First-principles data

We ran RPBE//rev-vdW-DF2 on the elementary step N₂O* → NO* + N* on CO-covered Mo(110) with 10.7 preadsorbed CO per nm² (lateral cell area: 1.12 nm²) (remark: the barrier may be too high, as the path starts above the reactants' lowest state; any barrier to entering the layer is left out) and found that its transition-state energy relative to the gas-phase reactant is 0.65 eV.

When the reaction Al(CH3)3* → Al(CH3)2* + CH3* on Al-terminated RuAl(100) precovered with 2.5 (EtCp) per nm² (lateral cell area: 1.61 nm²) is calculated with rev-vdW-DF2 (remark: this method missed its lab check on clean surfaces' barriers; the barrier may be far too high, as the path may not begin at the reactant's lowest pose; the saddle has no imaginary mode on a rigid slab; the layer rearranges into a higher form than its reference, and a lower one may exist; the search may have missed a lower arrangement of the layer; it binds differently on the clean surface; the clean surface's cell may differ in width), the TS energy shift, covered minus clean surface, gas-referenced is 0.67 eV.

We ran r2SCAN meta-GGA on cleavage along the (0001) plane of hafnium boride HfB₂ in P6/mmm (AlB₂ prototype, cleavage through the 1.74 Å interlayer gap, complementary B and Hf terminations) (remark: r2SCAN probably overstates the clean faces' magnetism) and found that its rigid-body separation energy E_sep at a crack opening of 0.15 Å is 0.203 J/m2, its rigid-body separation energy E_sep at a crack opening of 0.3 Å is 0.703 J/m2, its rigid-body separation energy E_sep at a crack opening of 0.45 Å is 1.377 J/m2, its rigid-body separation energy E_sep at a crack opening of 0.6 Å is 2.111 J/m2, its rigid-body separation energy E_sep at a crack opening of 0.67 Å is 2.474 J/m2 and its rigid-body separation energy E_sep at a crack opening of 0.8 Å is 3.147 J/m2.

We ran rev-vdW-DF2 on r²SCAN+rVV10 geometries on individual Zr atom on a free-standing 1H-MoSe₂ monolayer in which O occupies one Se site of the upper Se plane (remark: the same calculation in r2SCAN+rVV10 missed its lab check; the top is a crossing of two electronic states; the highest hop lies on one face, not in the crossing) and found that its ΔETS for atom permeation, referenced to the gas-phase atom is -2.47 eV and its energy at the top of the pass-through path measured from the adatom state on the pristine monolayer is 0.10 eV.

When an ordered monolayer of the amine C6H7N (R-NH2 → RNH2*, R = phenyl) on adsorbate-free Rh(111) surface (3.22 × 10¹⁴ molecules/cm², 1 per cell) is calculated with rev-vdW-DF2, the ⟨N_bonds⟩ (molecule–surface) is 1 per molecule and the adsorbate–substrate bond distance r(N–Rh) is 2.17 Å.

When a Ga atom (bonded to 5 O; 3.31 Å from the defect) at an O vacancy holding one H (charge -1; as H on metal; the missing O was bonded to 2 Ga and 1 Zn; nearest metals Ga at 1.4 Å, Zn at 1.8 Å, Ga at 2.2 Å, Ga at 3.1 Å and Ga at 3.2 Å) in gallium zinc oxide (amorphous, 2 Ga per 1 Zn) is calculated with HSE06 on r²SCAN geometries (remark: such values missed their lab check; a learned potential made the glass; metals trap two of the electrons), the gallium-71 quadrupolar coupling C_Q is -16.4 MHz.

We ran DD-r²SCAN on the hydrogen-tungsten pair (Hᵢ–W(Hf)) in hafnium zirconium oxide HfZrO₄ in Pc (M_tot = 1 μ_B at q = 0, M_tot = 2 μ_B at q = -1, metastable state at q = 0) and found that its ε(-1/0) − Ev is 4.21 eV and its Ec − ε(-1/0) is 2.12 eV.

We ran r²SCAN with a full core hole on an O atom (neighbours In at 2.15 Å (which has 5 O), In at 2.17 Å (6 O), In at 2.18 Å (5 O), Zn at 2.24 Å (5 O)) in indium zinc oxide (amorphous, 5 In per 1 Zn) (defect-free quenched configuration #1, spectral broadening 1 eV, measured ZnO peak used as the energy calibration standard) (remark: such values missed their lab check; a learned potential made the glass) and found that its onset energy of the oxygen K-edge NEXAFS spectrum at the 0.25 Mb level is 531.55 eV, its normalized first moment of the O K-edge XAS spectrum over 528–548 eV is 537.96 eV, its O K-edge XANES peak energy (peak 1 of 3) is 533.7 eV, its energy of the 2nd of 3 maxima in the oxygen K-edge X-ray absorption spectrum is 537.0 eV and its energy of the 3rd of 3 peaks in the O K-edge XAS spectrum is 539.6 eV.